* Zn7HgSe7Te [P3m1], +2% [0001] uniaxial strain: r2SCAN calculated bandgap 0.45 eV
* ScRh4In3 [Pmmm], uniaxial strain ∥ [010]: +3%, transverse dimensions constant: MS-B86bl calculated bandgap 0.00 eV
* C12H6N2O2S2 [P21/c], under an applied pressure of 2 GPa: rVV10 (remark: doubtful: the cell isn't fully relaxed) calculated bandgap 0.87 eV
* ZrSPo [Pnma], +3% uniaxial strain along [100]: vdW-DF2 calculated bandgap 0.00 eV
* SrCaIr2Al6 [Amm2]: HSE06 calculated bandgap 0.00 eV
* TaOI3 [C2/m]: r2SCAN+rVV10 calculated bandgap 1.22 eV
* SnZnSe2 [P3m1], at 4 GPa: GW (G0W0 from HSE06) calculated bandgap 0.57 eV
* Si2N2O [Cmc21], +3.6% shear strain between [100] and [010]: PBEsol0 calculated bandgap 7.22 eV
* Nb2RuCo3 [R-3m]: PBEsol calculated bandgap 0.00 eV
* Ba2Si3O8 [P21], under biaxial strain of -1.5% in the (001) plane: HSEsol+SOC calculated bandgap 6.23 eV
* Li3PSe4 [Pmn21]: r2SCAN+D3(BJ) calculated bandgap 2.27 eV
* AgCuMgSiS4 [I-4]: r2SCAN50 calculated bandgap 5.50 eV
* RbCrVCl6 [P-31c]: r2SCANh calculated bandgap 1.58 eV
* EuAgTeF [P4/nmm]: r2SCAN calculated bandgap 0.36 eV
* PtCo4Ni3 [Pmm2], under biaxial strain of +2% in the (010) plane: PBEsol+DMFT calculated bandgap 0.00 eV
* ScGeSbSe4 [R3m], (0001)-plane biaxial strain: +1.6%, cell clamped out of plane: rev-vdW-DF2 calculated bandgap 0.23 eV